First-principles data

Fe1 K1 La1 O6 Ta1 [P4mm, no. 99]
functional: PBEsol
remark: not the ground state
calculated density: 6.929 g/cm3
average distance from each atom to its closest neighbor: 2.086 Å
a-axis lattice constant: 3.916 Å
c-axis lattice parameter: 7.984 Å
mean bond length between the Fe site and its 6 nearest neighbours: 1.985 Å